Simulation summary

| Crystal | Symmetry | System | Theory | Result | lab value |
|---|---|---|---|---|---|
| TiBiAl2O6 | R3 | - | CHGNet 0.3.0 (machine-learned potential) | Voigt–Reuss–Hill shear modulus 44.81 GPa; E_VRH 117.8 GPa; elastic constant C11 178.2 GPa; elastic constant C12 85.96 GPa; elastic constant C13 60.50 GPa; elastic constant C33 183.9 GPa | - |
| ordered K0.25Li1.75O | P-43m, No. 215 | - | PBE+D2 | conduction-band effective mass 0.63 m_e | - |
| Mo3Fe3Sn2 | R-3m | - | MACE-MPA-0 (machine-learned potential) | bulk modulus 182 GPa | - |
| rhombohedral antimony | - | - | GGA-PBEsol | near-Fermi-level density of states (DOS, window half-width ≈ 0.2 eV) 0.064 states/eV per atom | - |
| Li2ZnTaO4 | P-6m2 | - | WC | V/N 11.0 Å^3/atom | - |
| ordered W0.875Mo0.125 | P-4m2, No. 115 | under uniaxial strain of +1% in the [110] direction | GGA-PBEsol | elastic strain energy 1.569 meV/atom; stress along the uniaxial loading direction (positive for tension) 3.091 GPa | - |
| AlFe3Si | Pm-3m, No. 221 | - | GGA-PBEsol | elastic constant C11 345.7 GPa; elastic constant C12 14.65 GPa; elastic constant C44 -2.38 GPa; max. atomic spin moment m_s 1.688 μB | - |
| O7TaY3 | Cmcm, No. 63 | at a pressure of 4 GPa | HSE06@PBE | calculated E_g^dir 5.438 eV | - |
| ordered K0.5Li0.5S | P6_3/mmc, No. 194 | - | HSE06@PBE | calculated energy gap 2.71 eV | - |
| C2HfSi | P3m1, No. 156 | under uniaxial strain of +2% in the [0001] direction | r2SCAN meta-GGA | conduction-band effective mass 0.39 m_e | - |
| rock-salt LiCl | Fm-3m | +1% biaxial strain in the (110) plane | GW (G₀W₀@PBE) | calculated energy gap 9.11 eV | unstrained LiCl (rock salt, Fm-3m): band gap 9.4 eV (mostly low-temperature values) |
| C4Ge4Hf3Si5 | Pm, No. 6 | - | GGA-PBE | near-Fermi-level density of states (DOS, window half-width ≈ 0.4 eV) 0.318 states/eV per atom | - |